First-principles data

DFT-r2SCAN gives Al5P4Sb (R3m) a lowest optical phonon at the zone centre (negative if imaginary) of 53.69 cm⁻¹.

DFT-r2SCAN gives Sr2CaPd3Si6 (C2/m, #12) (remark: doubtful: it relaxed to a cell whose proportions differ from the given one's by over 8%) a lowest optical phonon at the zone centre (negative if imaginary) of 74.68 cm⁻¹.

Experimentally, LaNbO4 (fergusonite, C2/c) has a refractive index of 2.077 (single crystal, least principal value). DFT-r2SCAN predicts that LaNbO4 (I41/a) has a lowest optical phonon at the zone centre (negative if imaginary) of 87.72 cm⁻¹, a mean electronic relative permittivity of 4.328, a long-wavelength refractive index (mean over directions) of 2.080 and a birefringence (extraordinary less ordinary index) of -0.049.

DFT-PBEsol predicts that HZnOF (Pnma, #62) has a lowest optical phonon at the zone centre (negative if imaginary) of 64.35 cm⁻¹.

DFT-PBEsol gives In4GaP2Sb3 (R3m, #160) (+1% (0001) biaxial strain) a lowest optical phonon at the zone centre (negative if imaginary) of 26.97 cm⁻¹.

EAM (force field) gives Ti5Al2 (C2/m) (at 6 GPa) a lowest optical phonon at the zone centre (negative if imaginary) of 121.0 cm⁻¹.

DFT-HSE06 gives FrRb2Ag3Bi2 (R-3m, #166) a lowest optical phonon at the zone centre (negative if imaginary) of 29.41 cm⁻¹.

DFT-HSE06 predicts that ScZn4Al (F-43m, #216) has a lowest optical phonon at the zone centre (negative if imaginary) of 71.87 cm⁻¹.

DFT (LDA) gives AlB2-type VB2 (P6/mmm) (+3% uniaxial strain along [0001]) a lowest optical phonon at the zone centre (negative if imaginary) of 477.1 cm⁻¹.

MACE-MPA-0 (machine-learned potential) predicts that MnCo2Al (Fm-3m, #225) (+1.6% biaxial (001) strain at constant perpendicular cell length) has a lowest optical phonon at the zone centre (negative if imaginary) of 208.0 cm⁻¹.

DFT-PBEsol predicts that SnPbSi (Imm2, #44) has a lowest optical phonon at the zone centre (negative if imaginary) of 14.57 cm⁻¹.

DFT-PBEsol gives Li2HgSiS2Se2 (C2) a lowest optical phonon at the zone centre (negative if imaginary) of 46.80 cm⁻¹, a mean electronic relative permittivity of 6.346 and a long-wavelength refractive index (mean over directions) of 2.519.

SevenNet-0 (machine-learned potential) gives ScPdNi4 (F-43m, #216) (uniaxially strained by +1.5% along [110]) a lowest optical phonon at the zone centre (negative if imaginary) of 80.61 cm⁻¹.

Experimentally, MgF2 (P42/mnm) at ambient pressure has a thermal conductivity of 14.6 W/(m K) (329 K). DFT-r2SCAN predicts that pyrite-type magnesium difluoride (at 4 GPa) has a lowest optical phonon at the zone centre (negative if imaginary) of 124.4 cm⁻¹, a mean lattice thermal conductivity at 300 K of 12.18 W/(m K) and a mean lattice thermal conductivity at 300 K with a single isotope of each element of 12.32 W/(m K).

optB86b-vdW gives fluorite-type PtSn2 a lowest optical phonon at the zone centre (negative if imaginary) of 126.5 cm⁻¹.

r²SCAN+D3(BJ) predicts that Ga3Al3TeSe2S3 (P31m, #157) (+1% (0001) biaxial strain) has a lowest optical phonon at the zone centre (negative if imaginary) of 68.98 cm⁻¹.

DFT-r2SCAN predicts that Li8SF6 (R-3, #148) has a lowest optical phonon at the zone centre (negative if imaginary) of 136.0 cm⁻¹.

MACE-MPA-0 (machine-learned potential) gives ScInCaSe3 (Cmcm) a lowest optical phonon at the zone centre (negative if imaginary) of 27.87 cm⁻¹.

DFT-r2SCAN predicts that Cs3TeO4F (P-43m) has a lowest optical phonon at the zone centre (negative if imaginary) of 23.33 cm⁻¹, a mean electronic relative permittivity of 2.458, a long-wavelength refractive index (mean over directions) of 1.568 and a birefringence (extraordinary less ordinary index) of 0.000.

DFT-PBEsol predicts that RuCu8 (I4/mmm, #139) (at 6 GPa) has a lowest optical phonon at the zone centre (negative if imaginary) of 151.6 cm⁻¹.

PET-OMat-S (machine-learned potential) predicts that Mg2CdS2Se (Cmc2_1, #36) has a lowest optical phonon at the zone centre (negative if imaginary) of 50.69 cm⁻¹.

rVV10 predicts that α-molybdenum(IV) telluride (applied [11-20]–[0001] shear of +3.6%) has a lowest optical phonon at the zone centre (negative if imaginary) of 20.04 cm⁻¹.

rVV10 predicts that Sn2S3Se (P-1) (+0.8% biaxial strain in the (100) plane) has a lowest optical phonon at the zone centre (negative if imaginary) of 59.76 cm⁻¹.

DFT-PBEsol gives NaAg3HfS4 (P-43m, #215) a lowest optical phonon at the zone centre (negative if imaginary) of 42.38 cm⁻¹, a mean electronic relative permittivity of 5.263, a long-wavelength refractive index (mean over directions) of 2.294 and a birefringence (extraordinary less ordinary index) of 0.000.

DFT-r2SCAN predicts that ScSbNi2O6 (R3) (-1.5% biaxial strain in the (11-20) plane) (remark: not the ground state) has a lowest optical phonon at the zone centre (negative if imaginary) of 180.4 cm⁻¹.

DFT-r2SCAN predicts that LaAg2Al2 (I4/mmm) (+1.5% biaxial strain in the (110) plane, other dimensions held) has a lowest optical phonon at the zone centre (negative if imaginary) of 58.77 cm⁻¹.

DFT-r2SCAN gives Cd2PCl2 (C2/m, #12) a lowest optical phonon at the zone centre (negative if imaginary) of -39.76 cm⁻¹, a mean electronic relative permittivity of 5.025 and a long-wavelength refractive index (mean over directions) of 2.242.

PET-OMat-S (machine-learned potential) gives La2CuSi (Pmm2, #25) a lowest optical phonon at the zone centre (negative if imaginary) of 41.12 cm⁻¹.

DFT-PBEsol gives ordered Be2Si0.5Ge0.5 (R-3m, #166) a lowest optical phonon at the zone centre (negative if imaginary) of -61.83 cm⁻¹.

DFT-r2SCAN predicts that Mg2SeTe (I-42d) (at 4.5 GPa) has a lowest optical phonon at the zone centre (negative if imaginary) of 55.09 cm⁻¹, a mean lattice thermal conductivity at 300 K of 6.192 W/(m K), a lattice thermal conductivity across the c axis at 300 K of 6.287 W/(m K), a lattice thermal conductivity along the c axis at 300 K of 6.000 W/(m K) and a mean lattice thermal conductivity at 300 K with a single isotope of each element of 6.397 W/(m K).

DFT (LDA) gives RbKLi2Se2 (P4mm, #99) (+1.5% (110) biaxial strain) a lowest optical phonon at the zone centre (negative if imaginary) of 76.62 cm⁻¹, a mean electronic relative permittivity of 4.243 and a long-wavelength refractive index (mean over directions) of 2.060.

EAM (force field) predicts that Ti2TaW5 (C2/m, #12) (+4.5% biaxial (001) strain at constant perpendicular cell length) has a lowest optical phonon at the zone centre (negative if imaginary) of 78.75 cm⁻¹.